hexagonal C1 Si1 (space group P6_3mc), tin on the silicon sublattice at the Si core of a vacancy-type Frank partial, 4H polytype, b = 1/4[0001], line direction ⟨11-20⟩, fault plane (0001), lowest-energy core found, one defect every 12.3 Å along the line by dielectric-dependent r2SCAN hybrid on r2SCAN geometries (remark: the same calculation in r2SCAN missed its lab check in Si) => binding energy to the dislocation in charge state 0 (positive = attractive) 1.39 eV
cubic Si (space group Fd-3m), Ca interstitial at the interstitial-type Frank partial dislocation, Burgers vector 1/3⟨111⟩, line along ⟨110⟩, fault plane (111), core structure: 5/7 ring, with every atom fourfold, one defect per 15.4 Å of line by HSE06 on r2SCAN geometries (remark: the same calculation in r2SCAN missed its lab check) => binding energy to the dislocation in charge state +2 (positive = attractive) 1.89 eV, binding energy to the dislocation in charge state +1 (positive = attractive) 2.23 eV